Computed values

1. hexagonal Ti2AlN [No. 194], decohesion between adjacent (10-10) planes, MAX-phase structure, a corrugated cut whose sides interlock by 0.86 Å, with Al outermost on both sides: RPBE on rescaled r²SCAN geometries (remark: not checked against measurements) relaxed W_sep (1×1 cell, total for the two surfaces) 3.08 J m-2
2. tetragonal ordered Mg0.5Zn0.5Se [No. 115], Al replacing Mg, atomically ordered alloy: DD-RSH-CAM + a hydrogenic model with r²SCAN's band mass (remark: this method missed its lab check) trap level E_t − E_v (0/+) 3.71 eV, trap depth E_c − E_t (0/+) 0.04 eV
3. pristine Ir(111), Ti atom (in C4H12N2Ti; bonded to 2 N, and to 3 Ir of the surface) of the adsorbed product of the step Ti(NMe2)3* → Ti(NMe2)2* + NMe2* (earlier: Ti(NMe2)4 dissociates at its bond to NMe2), at a coverage of 0.98/nm²: r²SCAN on r²SCAN+rVV10 geometries (remark: the product may have lower forms) ground-state partial charge on Ti from Bader analysis 1.71 e, Bader charge of Ti with the core hole (hole charge included) 1.35 e, Bader electrons gained by the adsorbate upon core-hole creation (overestimates the charge transfer) 1.20
4. θ-aluminum(III) oxide, Si replacing Al adjacent to H in an interstitial position, C1-symmetric defect with net charge 0: PBEsol at r²SCAN's lattice Si-H bond distance at the defect site 1.518 Å
5. gas-phase abstraction reaction of RuF5 with GeH3 to give RuF4 and GeH3F: ωB97X-D3(BJ) length of the reacting Ru–F bond in the first reactant 1.83 Å, MBO(Ru–F) for the reacting bond in the first reactant 0.89, q_Hirshfeld(Ru) in the first reactant 1.02 e
6. H/Si(111) at 1 ML on top Si sites, with an excess of 1.7 H per nm², recoil ejection of H from the surface, outermost H atom with 1 H-Si bond to the surface, recoil along the outward surface normal, 1.15 nm² cell, 0 K: PBEsol on r²SCAN geometries (remark: the same calculation in r2SCAN missed its lab check on differences between elements' cohesive energies) frozen-geometry removal energy E_rem of neutral H 3.47 eV
7. pristine Al(111), ordered monolayer of the phosphonic acid C7H9O3P (R-PO(OH)2 → RPO3H* + ½ H2, R = benzyl), surface density 4.15 molecules per nm², 2 in each cell: rev-vdW-DF2 (remark: not checked against measurements) Φ_bare 4.23 eV
8. monoclinic HfO2 [P21/c], In on Hf's site next to Ti on Hf's site, charge 0, spin 1/2, about C1 symmetry, nucleus: Hf with 7 O at 2.03 to 2.24 Å, 3.94 Å from the atom with the most spin: DD-PBE0 on HSE06 geometries (remark: hardly checked against measurements for such a metal; a lower, rearranged state exists; the isotropic part lacks core polarization) isotropic hyperfine coupling constant of ¹⁷⁷Hf -2.00 MHz, axial part (A∥ − A_iso)/2 of the ¹⁷⁷Hf hyperfine tensor -0.05 MHz
9. oxygen interstitial near the heterointerface of an amorphous HfO2 film on amorphous InGaZnO4, 1.1 Å into the amorphous HfO2 from interface 2, bonded to 1 Hf + 1 O + 1 Zn at charge +2, bonded to 3 Hf at charge -2: HISS (remark: one site in one model; a metastable level in HSE06; the same calculation in HSE06 missed its lab check) (0/-1) charge transition level above the a-InGaZnO4 VBM 3.46 eV, (-1/-2) charge transition level above the a-InGaZnO4 VBM 2.35 eV
10. Sc_Al point defect close to the interface of amorphous Al2O3 on amorphous InGaZnO4, z = 0.5 Å into a-Al2O3 (z = 0 at interface 2), bonding neighbors: 4 O: HISS (remark: one site in one model; shallow levels aren't counted) charge state stable throughout the band gap of amorphous InGaZnO4 0.00 e
11. H2 adsorbed on fluorinated rutile SnO2(110), with 4.7 terminal F and 4.7 bridging F per nm², coverage 0.78 per nm², intact: r²SCAN+rVV10 (remark: not checked against measurements; depends on the slab's thickness) adsorbate binding energy E_b (more negative = stronger binding) -0.08 eV
12. reaction Cu(dmap)2(g) + 2 [Al(CH3)2Cl]2(g) → Cu(s) + 2 Al(dmap)(CH3)2(g) + 2 Al(CH3)Cl2(g) + 2 CH3(g), dmap: 1-dimethylamino-2-propoxide: RPBE//rev-vdW-DF2 (remark: this method missed its lab check, putting depositions too far uphill) reaction energy (electronic) 1.28 eV, ΔG at 200 °C with each gas at 1 bar -1.17 eV, ΔG at 300 °C with each gas at 1 bar -1.62 eV, ΔG at 400 °C with each gas at 1 bar -2.07 eV
13. a regular Al-O bond near the interface of amorphous Al2O3 on monolayer MoS2, 2.1 Å into the amorphous Al2O3 from interface 1, total charge 0, reaction: among the atoms of Al-O + HF, a step that breaks Al-O, Al-O, Al-O and O-H and forms Al-O, Al-O and O-H: r²SCAN+rVV10 (remark: one path at one site in one model; a more direct path may be much lower; may include a change elsewhere in the stack; not checked against measurements) energy barrier from the initial state to the transition state 0.47 eV, reverse energy barrier 0.77 eV
14. gaseous SiI4, name: silicon tetraiodide: binary-encounter-Bethe (BEB) theory on G0W0 levels//ωB97X-D3(BJ) (remark: not checked against measurements) Maxwell-averaged electron ionisation rate coefficient ⟨σv⟩ at T_e = 2 eV 1.3e-15 m³/s, Maxwell-averaged electron ionisation rate coefficient ⟨σv⟩ at T_e = 3 eV 9.6e-15 m³/s, Maxwell-averaged electron ionisation rate coefficient ⟨σv⟩ at T_e = 5 eV 5.4e-14 m³/s, Maxwell-averaged electron ionisation rate coefficient ⟨σv⟩ at T_e = 10 eV 2.3e-13 m³/s
15. Cl_O in amorphous In-Ga oxide (In:Ga = 1:1): DD-PBE0 (remark: a learned potential made the glass; not checked against measurements) site-to-site standard deviation of the oxygen vacancy filling energy (from ½Cl2, charge +2 → +1, E_F at the conduction band minimum) 0.63 eV
16. reaction ScI* → Sc* + I* on Sc/Si-terminated ScSi(010) (axes c < a < b): optB88-vdW//rev-vdW-DF2 (remark: this method puts whole depositions too far uphill) ΔE of reaction with adsorbates at infinite separation 0.36 eV
17. W(110) precovered with 0.5 ML O in threefold hollow sites (2×1), with 3.5 Cl/nm² then adsorbed, reaction 1/2 Cl2(g) → Cl(surface), 1.13 nm² supercell: RPBE//r²SCAN+rVV10 (remark: r2SCAN+rVV10 missed its lab check) avg. reaction energy, zero to current coverage -1.81 eV
18. α-cristobalite SiO2(101) surface with 4.9 single silanol groups/nm², reaction O-AlMe(OiPr)* + NH3 → O-AlMe(NH2)* + iPrOH (co-reactant's ligand exchange; following O-H* + AlMe2(OiPr) → O-AlMe(OiPr)* + CH4; the grafted Al is bonded to one O and one OH of the surface), cell area 1.63 nm²: r²SCAN+rVV10 saddle-point imaginary-mode frequency (lower bound) 437 cm⁻¹
19. zinc-blende gallium monophosphide [No. 216], P vacancy adjacent to H in an interstitial position, q = 0: r²SCAN (remark: the vacancy's electrons may be shared out unevenly) net atomic charge from Bader analysis for one P atom 3.8 Å from the center of the defect -0.80 e, average partial charge from Bader analysis of 2 gallium atoms 4.0 Å away from the defect center 0.80 e, net atomic charge from Bader analysis for one P atom 4.3 Å from the center of the defect -0.80 e, average partial charge from Bader analysis of 2 gallium atoms 5.2 Å away from the defect center 0.79 e
20. bare Ru(0001) surface, band of the Ru-C stretch of CH2 bonded to C and Ru (mixed with the skeletal bend at CH bonded to two C, Pt and Ru; one mode per cell) at the reacting site after the step Pt(MeCp)Me3 → C9H15Pt* + H* (Pt(MeCp)Me3 dissociates at a C-H bond of the ring's methyl), 1.0 nm² surface cell: GGA-PBEsol (remark: the product may have lower forms) bond length averaged over the stretching bonds 2.152 Å
21. reaction Cu(P(CH3)3)(Cp)* + H* → Cu(P(CH3)3)* + CpH* on Al/Cu-terminated η2-CuAl(001) (axes b < c < a): harmonic transition-state theory on RPBE//rev-vdW-DF2 (remark: the saddle is only one stage's, and another may be higher; DFT didn't follow the whole path) log10 k_fwd (s⁻¹ per site, unit coverages) at 200 °C 6.7, log10 k_fwd (s⁻¹ per site, unit coverages) at 300 °C 7.7, log10 k_fwd (s⁻¹ per site, unit coverages) at 400 °C 8.4, log10 k_b (s⁻¹ per site, unit coverages) at 300 °C 0.3
22. fluorinated bixbyite Y2O3(111), F areal density 3.1 × 10¹⁴ cm⁻², reaction YI* + 2 F* → Y vacancy + YF2I(g) at a top Y atom (originally bonded to 3 O and 3 F), 1.94 nm² supercell: ωB97M-V//r²SCAN+rVV10 (remark: not checked against measurements; a state may be metastable) etch product desorption energy 8.98 eV
23. amorphous In-Ga mixed oxide with a molar In-to-Ga ratio of 2:1, In atom (bonded to 5 O and 2 H; to 6 O without the defect; 2.04 Å from the defect) at an O vacancy holding two H (charge 0; as two H on metals; the missing O was bonded to 2 In and 2 Ga; nearest metals In at 1.9 Å, Ga at 2.1 Å, In at 2.1 Å, Ga at 2.9 Å and Ga at 3.4 Å): r²SCAN (remark: not checked against measurements; a learned potential made the glass; includes a lasting rearrangement of the glass; with the core hole its sign may differ) initial-state In 1s core-level binding energy shift relative to the In average in the defect-free film 0.19 eV, initial-state chemical shift of the In 1s XPS binding energy from the same atom's defect-free value 0.59 eV
24. GaN(10-10), with one NH2 on each top Ga and one H on each top N, etch step *Ga + *NH + HF(g) + NH3(g) → *Ga-F + *NH-H + NH3(g) (HF splitting its H-F bond over Ga and NH, with NH3 as the proton's relay), 0.99 nm² cell: RPBE//r²SCAN+rVV10 (remark: not checked against measurements) coadsorption energy E_coads of both reactant molecules (negative = bound) -0.34 eV